DFT results

Within LAK on r2SCAN+rVV10 geometries, 2H-phase WSe2 (P63/mmc) with 2.08% Br-for-Se substitution (dopant concentration 6.7×10²⁰ cm⁻³) (bulk layered crystal, periodic array of neutral dopants, at the undoped r2SCAN+rVV10 lattice, no spin-orbit coupling) (remark: not checked against measurements) is found to have a projection of the CBM state onto Br of 1.7 % and an energy of the minority-spin conduction band edge relative to the majority-spin edge of 0.013 eV.